{"compound": "a (001) superlattice of perovskite SrTiO3 and BaTiO3", "system": "1 and 1 cation planes in turn, stress-free", "method": "DFT-PBEsol", "remark": "not checked against measurements", "ΔE vs. 0.5 SrTiO₃ (perovskite) + 0.5 BaTiO₃ (perovskite) [meV per formula unit]": 9.4}